transition-state theory on CCSD(T)//PBE0-D3(BJ) run on gas-phase reaction Pt(MeCp)Me3 + SiH4 → Pt(MeCp)HMe2 + SiH3Me (remark: not checked against measurements; oxidative addition wasn't searched) finished: log10(k′/s⁻¹), with k′ the pseudo-first-order rate constant at 100 Pa co-reactant and 200 °C = -17.5, log10(k′/s⁻¹), with k′ the pseudo-first-order rate constant at 100 Pa co-reactant and 300 °C = -14.1, log10(k′/s⁻¹), with k′ the pseudo-first-order rate constant at 100 Pa co-reactant and 400 °C = -11.7
rev-vdW-DF2 run on the reaction Mo(CO)2* → Mo(CO)* + CO* on Si-terminated Mo3Si(110) (remark: this method puts whole depositions too far uphill) finished: ΔE of reaction with adsorbates at infinite separation = 0.11 eV
r2SCAN run on low-density amorphous structure of InGaZnO4 at 5.24 grams per cubic centimetre, O atom (bonded to 1 In, 1 Ga and 1 Zn; 3.79 Å from the defect) at interstitial H (charge +1; as a hydroxyl; nearest metals Ga at 2.4 Å, Zn at 2.5 Å, Ga at 2.7 Å, Ga at 3.4 Å and Zn at 3.5 Å) (remark: such values missed their lab check; a learned potential made the glass) finished: oxygen-17 quadrupolar coupling C_Q = 5.74 MHz, electric field gradient asymmetry parameter = 0.65
PBEsol on r2SCAN geometries run on Ti2CN (space group I41/amd), W on Ti's site, an ordered alloy (remark: not checked against measurements) finished: heat of solution of tungsten (references: bulk W and bulk Ti) = 2.31 eV
r2SCAN run on Sc-doped wurtzite AlN with Sc on 8.33% of cation sites, (0001) film at -2% biaxial strain, one quasi-random Al44Sc4N48 cell, single domain (remark: not checked against measurements) finished: stress-form piezoelectric constant (e33) = 1.26 C/m2, stress-form piezoelectric constant (e31) = -0.72 C/m2, stress-form piezoelectric constant (e15) = -0.43 C/m2, effective thin-film piezoelectric coefficient e31,f = -1.11 C/m2
HSE06 on r2SCAN geometries run on amorphous In-Ga-Zn-O (In:Ga:Zn = 10:1:1), O atom (bonded to 3 In at 2.03 to 2.12 Å), defect-free, quenched sample 3 (remark: such values missed their lab check; a learned potential made the glass) finished: oxygen-17 quadrupolar coupling C_Q = -2.95 MHz
PBEsol run on isolated iridium adatom on the (111) surface of copper subjected to 1.5% tensile biaxial strain (remark: not checked against measurements; functionals disagree on its spin) finished: lowest hopping diffusion barrier = 0.089 eV
r2SCAN+rVV10//PBE0-D3(BJ) run on gas-phase reaction Al(CH3CH(CH2)CH3)2(MeCp) → AlH(CH3CH(CH2)CH3)(MeCp) + CH3C(CH2)CH3 (remark: the same calculation in ωB97M-V missed its lab check on main-group barriers) finished: single-step activation enthalpy at 298 K = 117.7 kJ mol⁻¹
rev-vdW-DF2//r2SCAN+rVV10 run on ZnMe2 adsorbed on amorphous SiO2 with 4.1 OH per nm², coverage 0.69 per nm², intact (remark: the same calculation in r2SCAN+rVV10 missed its lab check; one small patch, and a learned potential made the glass; the surface is metastable, as it has a lower form) finished: adsorption energy, defined as E(adsorbate/surface) − E(surface) − E(free adsorbate) = -0.54 eV
r2SCAN+rVV10 run on Sr-doped antipolar orthorhombic Pbca ZrO2 with 3.12% Sr on the cation sites and 1.56% charge-compensating O vacancies on the O sites, clamped to the polar phase's (111) plane at +3% biaxial strain, in its own lowest orientation, one quasi-random Zr31SrO63 cell (remark: not checked against measurements) finished: shortest lattice parameter of the pseudocubic cell = 5.126 angstrom, intermediate pseudocubic lattice constant = 5.165 angstrom, largest of the three pseudocubic cell lengths = 5.339 angstrom
PBEsol on r2SCAN+rVV10 geometries run on free-standing Hf0.5Zr0.5O2 slab (parent phase: polar orthorhombic Pca21, orientation: (111), cation layers: 3), polar axis c, Hf and Zr in alternate planes, with 4 H2O taken up on each face per 45 Å² cell (remark: the same calculation in r2SCAN+rVV10 missed its lab check; includes the effect of the field from its faces' net charge) finished: average adsorption energy E_ads per H2O molecule, referenced to the clean slab (negative if favourable) = -1.151 eV
ωB97M-V/C-PCM//B3LYP-D4 run on Si–Si bond cleavage in the SiGe cluster model SiH2(OH)-Si(SiH3)(GeH3)2 by HF2⁻ in aqueous solution, 3 further explicit waters, etchant at 1 mol/L, associative path (remark: this method missed its lab check) finished: reactant-complex free energy at 25 °C, referenced to the free reactants = 26.4 kJ mol⁻¹, first transition-state Gibbs energy referenced to infinitely separated reactants (silicon–fluorine bond formation and 2 hydrogen transfers, 25 °C) = 55.9 kJ mol⁻¹, Gibbs free energy at 25 °C of adduct intermediate Int1 referenced to the infinitely separated reactants = 26.5 kJ mol⁻¹, Gibbs free energy of TS2 (Si–Si bond cleavage) relative to the separated reactants at 25 °C = 35.0 kJ mol⁻¹, ΔG of the second intermediate vs. separated reactants (bond broken, new group bound to the center, 25 °C) = 14.6 kJ mol⁻¹, free energy of the third activated complex (H transfer) relative to the sum of the individual reactant free energies at 25 °C = 30.9 kJ mol⁻¹
HSE06 (partly with r2SCAN force constants) + T-matrix and Boltzmann transport run on β-carborundum, Be-on-Si substitution (Be_Si), charge -2, no free-carrier scattering, 1e20 defects/cm³ (remark: the same calculation in r2SCAN missed its lab check on dopants that give free carriers; the defect's scattering is probably a little low; the change in the bonds probably reaches beyond the atoms calculated) finished: average defect scattering rate of 2 THz phonons from the force-constant difference alone = 0.024 ns⁻¹, average defect scattering rate of 3 THz phonons from the force-constant difference alone = 0.14 ns⁻¹, average defect scattering rate of 4 THz phonons from the force-constant difference alone = 0.53 ns⁻¹, average defect scattering rate of 6 THz phonons from the force-constant difference alone = 5.1 ns⁻¹, average defect scattering rate of 8 THz phonons from the force-constant difference alone = 50 ns⁻¹, average defect scattering rate of 12 THz phonons from the force-constant difference alone = 84 ns⁻¹
r2SCAN run on hexagonal NbS (niobium(II) sulfide) (space group P-6m2), r2SCAN structure finished: areal ballistic conductance for transport normal to the (0001) plane = 1.07 ×10¹⁵ S/m², areal ballistic conductance for transport normal to the (10-10) plane = 0.813 ×10¹⁵ S/m², areal ballistic conductance for transport normal to the (11-20) plane = 0.817 ×10¹⁵ S/m², areal ballistic conductance for transport normal to the (10-11) plane = 0.941 ×10¹⁵ S/m²
HSE06-D3(BJ)//r2SCAN+rVV10 run on clean Si(001)-(2×1) surface, ε_xx = ε_yy = −3.0%, reaction Ga (adatom) + Si (top layer) → Ga (top layer) + Si (adatom) (incorporation of an adatom), 2.22 nm² cell (remark: not checked against measurements) finished: incorporation energy (negative if favorable) = 0.23 eV
optB88-vdW//rev-vdW-DF2 run on reaction NH* + O* → OH* + N* on Si-terminated hexagonal MoSi2(10-11) (remark: not checked against measurements) finished: ΔE of reaction with adsorbates at infinite separation = 0.83 eV
scalar-relativistic MP2 run on barium–platinum neutral-atom pair in isolation, lowest electronic state found, relative to the separate atoms (remark: not checked against measurements; lacks spin-orbit coupling, which matters here) finished: interatomic potential at 2 Å = -2.856 eV, interatomic potential at 2.2 Å = -4.912 eV
BEEF-vdW on rev-vdW-DF2 geometries run on bare (0001)-oriented cobalt surface, ordered monolayer of the phosphonic acid C12H27O3P (R-PO(OH)2 → RPO3* + H2, R = dodecyl), 3.17 molecules per nm², 1 per cell (remark: this kind of calculation missed its lab check; such changes were mostly too negative) finished: work function change upon coating = -0.85 eV
r2SCAN ΔSCF on r2SCAN+rVV10 geometries run on pristine (-111) facet of m-ZrO2, Mo atom (bonded to 6 C) of intact adsorbed Mo(CO)6, coverage 0.75 per nm² (remark: its lab check passed, but had no case like this; its calibration, in a metal, may not carry over; less sure for a transition metal in a compound) finished: Mo 3d5/2 binding energy (referenced to the vacuum level of the adsorbate-free surface, calibrated to one measured line) = 233.12 eV
LAK + Landauer transport run on B interstitial at the Σ9 (221)[1-10] symmetric tilt GB of NiAl (CsCl structure), 1.35 solute atoms per nm² (remark: the same calculation in r2SCAN missed its lab check on pure metals' clean boundaries; a lower structure may exist; may not be converged) finished: segregation-induced change in GB specific resistance = 0.15 fΩ m², resistance-area product = 1.33 fΩ m², R̄ = 58.5 %, Landauer G/A = 0.4394 ×10¹⁵ S/m²
r2SCAN+rVV10 run on bare Ru(0001) facet, reaction TiCl2* → TiCl* + Cl* (further dissociation; following TiCl4 → TiCl3* + Cl* and then TiCl3* → TiCl2* + Cl*; the grafted Ti is bonded to four Ru of the surface), 1.01 nm² cell finished: TS bond length of the Ti–Cl bond that is cleaved = 3.34 angstrom, lower bound on ν_imag at the transition state = 93 cm^-1
PBE0-D3(BJ)//ωB97X-D3(BJ) run on the gas-phase dissociative electron attachment e⁻ + W(vinyl)Cl5 → W(vinyl)Cl4 + Cl⁻ (remark: not checked against measurements) finished: 0 K thermochemical threshold energy = -1.58 eV
r2SCAN+rVV10 run on 16-cation-layer free-standing (110) slab of NaCl-type AlN (Fm-3m), bare (remark: not checked against measurements) finished: effective coordination number (ECN) in cation layer 7 from the surface, top and bottom averaged = 6.0, effective coordination number (ECN) in cation layer 8 from the surface, top and bottom averaged = 6.0
HSE06 on r2SCAN geometries run on amorphous Ga-Zn oxide (Ga:Zn = 2:1), O atom (neighbours Ga at 1.81 Å (which has 4 O), Zn at 1.89 Å (3 O), Zn at 1.96 Å (4 O); 3.1 Å from the defect) at an O vacancy (charge +1; the missing O was bonded to 2 Ga and 1 Zn; nearest metals Zn at 1.9 Å, Ga at 2.1 Å, Ga at 2.3 Å, Ga at 3.5 Å and Zn at 3.8 Å) (remark: not checked against measurements; a learned potential made the glass; this form is never the stable one in HSE06) finished: oxygen-17 isotropic hyperfine coupling (HFC) = -51.9 MHz, oxygen-17 principal hyperfine parameter A of smallest magnitude = -42.2 MHz, intermediate-magnitude ¹⁷O A-tensor principal component = -42.4 MHz, principal ¹⁷O hyperfine coupling constant of largest magnitude = -71.0 MHz
LAK on r2SCAN geometries run on amorphous In-Ga-Zn-O (In:Ga:Zn = 1:3:2), In atom (bonded to 5 O; 3.91 Å from the defect) at an O vacancy (charge 0; the missing O was bonded to 2 In, 1 Ga and 1 Zn; nearest metals In at 1.4 Å, Ga at 1.6 Å, In at 2.5 Å, Zn at 2.6 Å and Ga at 3.7 Å) (remark: such values missed their lab check, which had only other elements; a learned potential made the glass; the sign means little, as η is near 1) finished: ¹¹⁵In quadrupolar coupling constant C_Q = 259 MHz
r2SCAN on HSE06 geometries run on baddeleyite-type hafnium(IV) oxide, S-on-O substitution (S_O), charge +1, spin 1/2, on the O site with 3 Hf at a mean 2.08 Å, about C1 symmetry, nucleus: O with 3 Hf at 2.07 to 2.14 Å, 2.58 Å from the atom with the most spin (remark: this charge is never the stable one; in a test radical the isotropic part was over 25% off the all-electron value) finished: isotropic hyperfine parameter a for ¹⁷O = -6.77 MHz, anisotropic ¹⁷O hyperfine coupling constant b (A∥ = a + 2b) = -5.07 MHz
optB88-vdW//rev-vdW-DF2 run on reaction TiCpNCl2* → TiNCl2* + (Cp)* on N/Ti-terminated TiN(100) (remark: the same calculation in rev-vdW-DF2 missed its lab check) finished: barrier height from the adsorbed reactant to the transition state = 1.78 eV
HISS + one-dimensional multiphonon theory with HSE06 coupling run on wurtzite gallium mononitride (space group P63mc), defect pair of a B-on-Ga substitution and the Ga vacancy (B_Ga–V_Ga), net spin 2 μB at charge -1 and 1 μB at charge -2 (remark: from an extrapolated curve; such values missed their lab check badly, and real capture can be far faster) finished: electron capture cross-section σ_n at 300 K via direct multiphonon emission, defect charge q = -1 before capture = 2.5e-22 cm²
ωB97X-D3(BJ) run on gaseous HfMeCl2⁺, singlet, cation of: dichloro(methyl)hafnium finished: zero-point energy = 1.004 eV, lowest harmonic wavenumber ν̃_min = 96 cm^-1, largest harmonic wavenumber = 3115 cm^-1
CCSD(T)//ωB97X-D3(BJ) run on the gas-phase dissociative electron attachment e⁻ + AlMe2(nBu) → AlMe(nBu)⁻ + CH3 (remark: not checked against measurements) finished: 0 K thermochemical threshold energy = 2.49 eV
PBE0-D3(BJ)//ωB97X-D3(BJ) run on gas-phase dissociative electron attachment e⁻ + Ir(C5Me5)(cod) → Ir(C5Me5)⁻ + cod, cod: 1,5-cyclooctadiene (remark: not checked against measurements) finished: 0 K thermochemical threshold energy = 4.43 eV
PBEsol + Boltzmann transport with a constant mean free path run on cubic nickel antimonide NiSb3 (space group Im-3), r2SCAN structure (remark: the same calculation in r2SCAN missed its lab check) finished: single-band carrier concentration at 295 K from the absolute value of the mean R_H = 0.872 ×10²² cm⁻³, Hall mobility μ_H at 295 K per nanometer of mean free path = 4.14 cm²/Vs